Simulation summary

tin niobate (100)/molybdenum diselenide (0001) interface / r2SCAN+rVV10 with HSE06 band edges / band offset VBM(SnNb2O6) − VBM(MoSe2) -0.244 eV / band offset CBM(SnNb2O6) − CBM(MoSe2) 0.835 eV